DFT results

When CsRbGeOSe2 (space group P-1) is calculated with r²SCAN+rVV10, the energy above hull (E_hull) is 1 meV per atom, the cohesive energy (E_coh) is 3.71 eV atom⁻¹ and the mass per unit volume is 4.06 g/cm3.
When Ba2Au3Zn2 (space group Cmcm) is calculated with r2SCAN, the Zn-site V_zz is 3.64 ×10²¹ V/m², the EFG asymmetry parameter η at the Zn site is 0.63, the Zn NQCC (absolute value) is 10.7 MHz and the maximum zinc nuclear quadrupole resonance (NQR) frequency is 3.02 MHz.
We ran r2SCAN on MgIr3Ga2 (space group P4/mmm) and found that its 5d orbital population per Ir atom (occupied states) is 8.2, its Ir 5d-band center vs. E_F (occupied states) is -2.90 eV, its 4s orbital population per Ga atom (occupied states) is 1.0, its Ga 4s-band center vs. E_F (occupied states) is -8.17 eV, its 4p orbital population per Ga atom (occupied states) is 2.2 and its Ga 4p-band center vs. E_F (occupied states) is -4.90 eV.
We ran r2SCAN on Ce6O5N (space group C2/m) and found that its total magnetic moment per atom is 0.00 μB per atom.
When Au4In3Sb (space group Pmm2) is calculated with r2SCAN, the real dielectric function ε_1(633 nm) is -26 and the Im(ε) at 633 nm is 21.
We ran r2SCAN on Y2IrAu (space group P4/mmm) and found that its single-crystal elastic constant C11 is 145 GPa, its single-crystal elastic constant C12 is 101 GPa, its single-crystal elastic constant C13 is 88.6 GPa, its single-crystal elastic constant C33 is 153 GPa, its single-crystal elastic constant C44 is 40.9 GPa and its single-crystal elastic constant C66 is 38.4 GPa.
We ran r²SCAN+U on MnIO2 (space group R-3m) and found that its unscreened intraband plasma energy is 3.65 eV, its smallest eigenvalue of the unscreened plasma frequency tensor is 0.51 eV, its ħω of the lowest plasmon is 2.67 eV, its width of the transparent region above the plasmon frequency is 0.00 eV, its negative of the ratio of the real to the imaginary part of the permittivity at 633 nm is 0.93 and its solar absorptance at zero transmittance is 48 %.
When the 119Sn Mössbauer spectrum of Y3CuSn2 (space group Pnma) is calculated with r2SCAN, the ⟨δ⟩ relative to CaSnO3 or SnO2 is 1.72 mm/s.